Formula & Symmetry & System & Method & Magnetic moment [μB/atom] \\
\hline
MoVSe4 & Pc & on the lattice of ZrVSe4 & DFT-PBEsol & 0.16 \\
Co$_{3}$Cu$_{3}$Sb$_{2}$ & P-4m2, tetragonal & - & BLYP & 0.30 \\
Ba$_{5}$MoCr$_{4}$O$_{15}$ & Amm2, orthorhombic & - & PBE+U & 0.18 \\
beta-MnO$_{2}$ & - & (001) biaxial strain, ε = -1% & DFT-r2SCAN & 0.00 \\